{"compound": "clean Si(001)-(2×1) under −1.5% biaxial strain", "system": "neutral Sn atom on Si's site, in-plane supercell area 2.29 nm²", "method": "HSE06-D3(BJ)//r2SCAN+rVV10", "remark": "r2SCAN+rVV10 missed its lab check", "ΔE(9→top), negative when favorable [eV]": -1.00, "energy change on moving the atom from the ninth to the second layer [eV]": -0.26, "third-layer segregation energy between the dimer rows, referenced to the ninth layer, negative if favourable [eV]": -0.30, "E(layer 3, under a dimer row) − E(layer 9) [eV]": -0.02, "ΔE_seg (L9 → L4, trough site between dimer rows), <0 favourable [eV]": -0.25, "E_seg, 9th → 4th layer, under a dimer row (negative if favorable) [eV]": 0.15}